Computed values

At the DFT-r2SCAN level, a film of Tm on In2AsP(001) shows a specific interface energy γ_i of -2.81 J/m^2.